First-principles data

1. diamond cubic Si, Fe in an interstitial position, charge 0, spin 1, about Td symmetry, nucleus: Si with 4 Si at 2.35 to 2.36 Å, 4.52 Å from the atom with the most spin, mean of 12 alike: PBEsol on HSE06 geometries net spin on the atom (in its Voronoi cell) 0.004 electrons
2. low quartz (O2Si), Pt in an interstitial position, charge +1, spin 1/2, about C2 symmetry, nucleus: Si with 4 O at 1.60 to 1.64 Å, 3.28 Å from the atom with the most spin, mean of 2 alike: HSE06 net spin on the atom (in its Voronoi cell) 0.000 electrons
3. hafnon (HfO4Si), vacancy-vacancy pair (V_Si–V_O), charge -1, spin 1/2, about C1 symmetry, nucleus: Si with 4 O at 1.62 to 1.63 Å, 5.46 Å from the atom with the most spin: PBEsol on HSE06 geometries (remark: this charge is never the stable one) net spin on the atom (in its Voronoi cell) 0.001 electrons
4. monoclinic HfO2 [P21/c], interstitial F next to interstitial H, charge -1, spin 1/2, about C1 symmetry, nucleus: Hf with 7 O at 2.05 to 2.22 Å, 3.39 Å from the atom with the most spin: HSE06 (remark: this charge is never the stable one) net spin on the atom (in its Voronoi cell) 0.029 electrons, net s spin on the atom (in its PAW sphere) 0.001 electrons, net d spin on the atom (in its PAW sphere) 0.028 electrons
5. beta-Si3N4 [P63/m], C on Si's site, charge -3, spin 1/2, about C1 symmetry, nucleus: Si with 4 N at 1.72 to 1.77 Å, 2.92 Å from the atom with the most spin: PBEsol on HSE06 geometries (remark: this charge is never the stable one) net spin on the atom (in its Voronoi cell) 0.017 electrons
6. 4H-CSi [P63mc, hexagonal], vacancy-F pair (V_Si–F_C), 4H polytype, charge 0, spin 1/2, on the hexagonal site of C and the quasi-cubic site of Si, about C1 symmetry, nucleus: F with 2 Si at 1.89 to 1.94 Å, part of the defect, 3.48 Å from the atom with the most spin: PBEsol on HSE06 geometries net spin on the atom (in its Voronoi cell) 0.003 electrons
7. wurtzite AlN, N-site vacancy, charge -2, spin 1/2, about Cs symmetry, nucleus: N with 4 Al at 1.87 to 2.02 Å, 2.02 Å from the atom with the most spin, mean of 2 alike: r²SCAN on HSE06 geometries net spin on the atom (in its Voronoi cell) 0.021 electrons
8. wurtzite GaN [P63mc], interstitial Ti, charge +3, spin 1/2, about Cs symmetry, nucleus: Ti with 6 N at 1.83 to 2.68 Å and 5 Ga at 2.46 to 2.58 Å, part of the defect and with the most spin: r²SCAN on HSE06 geometries net spin on the atom (in its Voronoi cell) 0.812 electrons